Computed values

DFT-HSE06 predicts that Ti on In's site in InAlP2 in P-4m2 (remark: this method missed its lab check on levels) has a zero-phonon line for electron capture in charge state +1 of 1.64 eV, a lattice reorganization energy λ (e⁻ capture, initial q = +1) of 0.22 eV, an average phonon energy for electron capture in charge state +1 of 42 meV, a lower bound on the HR factor for electron capture at charge +1 of 5.3, a classical barrier height E$_b$ for radiationless electron capture at defect charge +1 of 2.29 eV and a PL band maximum ħω_max for radiative capture of a CBM electron in charge state +1 of 1.42 eV.